Calculated properties

The (100) surface plane of CsCuBr<sub>3</sub> (space group No. 139) (11.0 Å film) was studied in PBEsol, where its valence band maximum below the vacuum level equals 5.86 eV.